First-principles data

- HgIn2GeAs4 (I-42m): r²SCAN with spin-orbit coupling band gap by r2SCAN with spin-orbit coupling 0.02 eV
- GeBi2Se (I4/mmm): r²SCAN with spin-orbit coupling band gap by r2SCAN with spin-orbit coupling 0.00 eV
- CaCdSnGeTe4 (Pmmm, orthorhombic): r²SCAN with spin-orbit coupling band gap by r2SCAN with spin-orbit coupling 0.00 eV